Calculated properties

crystal	symmetry	case	method	remark	result
orthorhombic SrCuPt	Imma	-	SevenNet-0 (machine-learned potential)	without LO-TO splitting	maximum zone-center phonon frequency (no LO-TO splitting) 182 cm-1
Hf4Se7Te	Pm	+3% biaxial strain in the (001) plane	PBE+D3(BJ)	-	cell length a 6.641 angstrom; cell length b 3.845 angstrom; lattice parameter c 12.21 angstrom; density ρ 7.429 g/cm³; average distance from each atom to its closest neighbor 2.700 angstrom; smallest first-neighbour distance of selenium 2.666 angstrom
orthorhombic Au2PbCO	Amm2	at the lattice parameters of Au2GeCO	DFT (PBEsol)	-	average distance from each atom to its closest neighbor 2.025 angstrom; average of the 9 shortest interatomic distances from the Pb site 2.876 angstrom
orthorhombic Hf3CoNiSi3	Amm2	-	DFT (PBE)	-	cell length a 12.84 angstrom; cell length b 3.829 angstrom; lattice parameter c 9.928 angstrom; density ρ 10.03 g/cm³; average distance from each atom to its closest neighbor 2.454 angstrom; smallest first-neighbour distance of hafnium 2.674 angstrom
tetragonal HfNb2N3	P4/mmm	-	r2SCAN meta-GGA	-	cell length a 3.139 angstrom; lattice parameter c 13.40 angstrom; density ρ 10.22 g/cm³; average distance from each atom to its closest neighbor 2.197 angstrom
orthorhombic HfSiCSn	Pmm2	-	rev-vdW-DF2	-	enthalpy of formation 0.38 eV per atom
orthorhombic WVN2	Pmm2	-	DFT (PBEsol)	-	enthalpy of formation -0.91 eV per atom
tetragonal Y2SiWO8	I-4	uniaxial strain ε = +0.5% along [001]	PET-OMat-S (machine-learned potential)	-	volume 11.9 Å3/atom